Calculated properties

At the rev-vdW-DF2 level, Zr3Sn2S3Se7 in P3m1 shows a formation energy of -1.05 eV/atom.

According to HSE06, Zn3V2O8 in C2/m has a volume of 12.6 Å³/atom.